Computed values

Task: estimate the r²SCAN+rVV10 with HSE06 band edges result for interstitial magnesium in BaMg2P2 (P-3m1, trigonal) (remark: further charges may be stable).
Answer: double donor level (+/2+) above E_v 1.68 eV, double donor level (+/2+) below E_c 0.11 eV, donor level (0/+) above E_v 1.76 eV and donor level (0/+) below E_c 0.03 eV

Task: estimate the r2SCAN result for a pair made of a substitutional aluminum dopant and an iron interstitial in silicon-I.
Answer: donor level (0/+) above E_v -0.04 eV